Q: What does SevenNet-l3i5 (machine-learned potential) give for VGaF6 [R-3] (+2.25% biaxial strain in the (0001) plane)?
A: The frequency of the lowest Γ-point optical mode (negative values denote imaginary frequencies) is 23.08 cm-1.

Task: estimate the DFT-PBEsol result for ordered Mg0.2Hg0.8Se0.8Te0.2 [I-4m2, No. 119] (biaxial ε∥ = +1.2%, (001) plane).
Answer: frequency of the lowest Γ-point optical mode (negative values denote imaginary frequencies) 16.57 cm-1

Q: What does DFT-HSE06 give for Mo2NiGa [F-43m, No. 216] (cell parameters taken from Fe2NiGa)?
A: The frequency of the lowest Γ-point optical mode (negative values denote imaginary frequencies) is 243.1 cm-1.

Q: What does PET-OMat-S (machine-learned potential) give for YPd2AlGa2 [P-3m1]?
A: The frequency of the lowest Γ-point optical mode (negative values denote imaginary frequencies) is 81.03 cm-1.

Task: estimate the PET-OMat-S (machine-learned potential) result for Ta2Nb2CN [P3m1, No. 156] (biaxially strained by +2% in the (11-20) plane, cell otherwise fixed).
Answer: frequency of the lowest Γ-point optical mode (negative values denote imaginary frequencies) 46.16 cm-1

Q: What does DFT-r2SCAN give for K3ClBr2 [P-3m1, No. 164]?
A: The frequency of the lowest Γ-point optical mode (negative values denote imaginary frequencies) is 58.75 cm-1, the mean electronic dielectric constant ε∞ is 2.385, the directionally averaged long-wavelength refractive index is 1.544 and the birefringence Δn (ne − no) is -0.002.

Q: What does DFT-r2SCAN give for Ba2CdAl2O6 [C2/m, No. 12]?
A: The frequency of the lowest Γ-point optical mode (negative values denote imaginary frequencies) is 16.02 cm-1, the mean electronic dielectric constant ε∞ is 3.648 and the directionally averaged long-wavelength refractive index is 1.910.

Q: What does DFT-r2SCAN give for beta-dialuminium titanium pentaoxide (under uniaxial strain of -2% in the [001] direction)?
A: The frequency of the lowest Γ-point optical mode (negative values denote imaginary frequencies) is 181.1 cm-1, the mean electronic dielectric constant ε∞ is 3.848 and the directionally averaged long-wavelength refractive index is 1.962.
As measured, unstrained Al2TiO5 (Cmcm) has a refractive index of 2.06 (at 589 nm, greatest principal value).

Task: estimate the DFT-r2SCAN result for PbZn2SeTe2 [Cm].
Answer: frequency of the lowest Γ-point optical mode (negative values denote imaginary frequencies) 31.34 cm-1, mean electronic dielectric constant ε∞ 8.172 and directionally averaged long-wavelength refractive index 2.859

Task: estimate the SevenNet-0 (machine-learned potential) result for Y6C2NO3 [C2/m, No. 12] (under 4 GPa pressure).
Answer: frequency of the lowest Γ-point optical mode (negative values denote imaginary frequencies) 115.8 cm-1

Q: What does MACE-MPA-0 (machine-learned potential) give for Y2AgAuTe [P-6m2, No. 187]?
A: The frequency of the lowest Γ-point optical mode (negative values denote imaginary frequencies) is 49.63 cm-1.

Task: estimate the DFT-HSE06 result for Ni4CdSb [C2/m, No. 12] (remark: doubtful).
Answer: frequency of the lowest Γ-point optical mode (negative values denote imaginary frequencies) -41.82 cm-1

Q: What does DFT-r2SCAN give for CaMgZnAl [F-43m] (at 6 GPa)?
A: The frequency of the lowest Γ-point optical mode (negative values denote imaginary frequencies) is 138.5 cm-1.

Q: What does MACE-MPA-0 (machine-learned potential) give for CaRuCoSi2 [I-4m2, No. 119]?
A: The frequency of the lowest Γ-point optical mode (negative values denote imaginary frequencies) is 157.0 cm-1.

Task: estimate the SevenNet-l3i5 (machine-learned potential) result for Na2PbGeSe4 [Cm] (+2.25% biaxial strain in the (010) plane, other dimensions held).
Answer: frequency of the lowest Γ-point optical mode (negative values denote imaginary frequencies) 38.28 cm-1

Q: What does DFT-HSE06 give for SrYPt2Zn2 [P-3m1]?
A: The frequency of the lowest Γ-point optical mode (negative values denote imaginary frequencies) is 61.60 cm-1.